First-principles data

With vdW-DF2, we obtain for Ga3B2Sb5 (R3m, rhombohedral) a heat of formation of 0.22 eV per atom.
With DFT (PBEsol), we obtain for InGa5P3Sb3 (Cm, monoclinic) a heat of formation of -0.17 eV per atom.